DFT results

crystal	symmetry	system	theory	remark	result
(211)-oriented Au₃Sn₂Si₃P₆ surface	I-43m	-	r2SCAN meta-GGA	may be polar	surface energy 0.8 J/m²
Sr₃C₆F₅	P-6m2	-	r2SCAN meta-GGA	-	shear modulus 56 GPa; Young's modulus 145 GPa
CaAl2O4	P21/c	-	Boltzmann equation in r2SCAN	-	share of the lattice thermal conductivity that is tunnelling between modes at 300 K by the Boltzmann equation in r2SCAN 31.19 %; mean width of the phonons, as a share of their frequency, at 300 K by the Boltzmann equation in r2SCAN 2.11 %
ScNi2B2C	I4/mmm	(101) surface, no spin	r2SCAN meta-GGA	-	surface energy 2.2 J/m²
LuTe₂S	Cmcm	-	r2SCAN+rVV10	-	volume 26 Å³ per atom
LiHf3N4	Pm-3m	-	r2SCAN meta-GGA	-	least plasma energy over polarisations 5.38 eV; ratio of the second-greatest to the greatest of the three principal plasma energies 1; share of sunlight that a flat surface absorbs 46 %; transmittance of daylight through a film 10 nm thick 91 %; plasmonic quality −ε1/ε2 at 633 nm 0.00; reflectance at 633 nm 3 %
Na2TaNbO4	P-6m2	-	HSE06 hybrid DFT	-	volume 11 Å³ per atom
SmReCo	Imma	-	r2SCAN meta-GGA	-	volume 18 Å³ per atom
Zn₂SnSeSCl₄	Pcca	-	r2SCAN+rVV10 with independent particles and HSE06's gap	-	spread of the onset of absorption between polarisations 1.25 eV; electronic permittivity by independent particles 4.17; limiting solar efficiency of a film 500 nm thick 8.3 %; absorption coefficient at 589 nm 0.00 per μm
Ca2LaBiTe2	P-3m1	-	rev-vdW-DF2	-	density 5.64 g/cm³; energy above competing phases 54 meV/atom
Li3Sc3Mo4S14	P1	-	r2SCAN meta-GGA	-	bulk modulus 40 GPa
TiGe₂O₆	Cmmm	-	r2SCAN meta-GGA	-	energy of formation -2.3 eV per atom
Y2PaTc2	C2/c	-	DFT (PBEsol)	-	density 8.99 g/cm³; states at Fermi level 0.89 per eV per atom
KPtSi₂P	I4mm	-	DFT (PBEsol)	-	energy of formation -0.4 eV per atom
Li₂PtIn	F-43m	-	DFT (PBEsol)	-	bulk modulus 82 GPa
CoMn₂N₃	P-3m1	-	r2SCAN meta-GGA	-	density 6.73 g/cm³; energy above competing phases 91 meV/atom; cohesive energy 4.56 eV/atom; states at Fermi level 0.30 per eV per atom
Cr₂BeSiB₂	Amm2	-	r2SCAN meta-GGA	-	net moment 0.0 μB per atom
BaCa₂	Fd-3m	-	a calculation of the electrons' pair interaction (RPA screening on LDA's bands)	-	screened Coulomb repulsion μ 0.28
V₃BN	Cmcm	-	isotropic Eliashberg theory in PBEsol	-	superconducting temperature by isotropic Eliashberg theory 0.4 K
BaSbO₃	R-3	-	r2SCAN meta-GGA	-	energy above competing phases 69 meV/atom
CsSbTeO₆	Imma	temperature: 300, bands: hse06, carriers: electrons, doping: 19	strained cells' levels (r2SCAN, without spin-orbit coupling)	-	electrons' deformation potential 11.4 eV
(110)-oriented Cs₅V₂Se₆ surface	C2/m	-	DFT (PBEsol)	-	ionization potential 2.2 eV
Ag₃Au₃Ge₄Si₆P₁₂	R3m	-	HSE06 hybrid DFT	-	calculated band gap 0.8 eV
(100)-oriented ordered Hf₀.₅Ti₀.₅N surface	Fd-3m	-	r2SCAN meta-GGA	-	surface energy 1.5 J/m²
WSCl₂	C2/m	-	r2SCAN+U+rVV10	-	largest atomic moment 1.79 μB; magnetisation 0.00 T; lead of parallel spins over the best other order -327 meV per magnetic atom
MnTiSiO₅	C2/c	-	r2SCAN+U	-	largest atomic moment 4.18 μB; magnetisation 0.00 T; lead of parallel spins over the best other order -1 meV per magnetic atom
(110)-oriented MgBeS₂ surface	I-42d	-	r2SCAN meta-GGA	-	surface energy 0.6 J/m²
Sc3ZrTc8	P3m1	-	r2SCAN meta-GGA	-	logarithmic mean energy of the phonons that couple in r2SCAN 12.3 meV; London penetration depth without defects in r2SCAN 90 nm; coherence length without defects 4 nm; spread of the superconducting gap over the Fermi surface in r2SCAN 35 %; product of λ and the phonons' mean square energy in r2SCAN 565 meV²
delafossite CuInO2	R-3m	-	HSE06 hybrid DFT	with a line 67% as strong at 675 cm⁻¹	frequency of the strongest Raman line in HSE06 343 cm⁻¹
Mg2SnAs2Se	I-4m2	(116) surface	r2SCAN meta-GGA	-	ionization potential 5.5 eV
TiW2C3	P63/mmc	spin-orbit: if heavy	Ziman's formula (on r2SCAN's electron-phonon coupling, with PBEsol's spin-orbit correction)	-	rise of the phonon-limited resistivity with temperature at 300 K 0.494 % per K
Si₈Sb₆As₈Te₉	P312	-	rev-vdW-DF2	-	energy of formation -0.1 eV per atom